First-principles data

r²SCAN with semicore states run on low-density a-InGaZnO4 model with ρ = 5.53 g·cm⁻³, O atom (bonded to 2 In and 1 Zn at 1.96 to 2.04 Å), defect-free quenched configuration #1 (remark: such values missed their lab check; a learned potential made the glass) finished: C_Q (e²qQ/h) of ¹⁷O = 4.59 MHz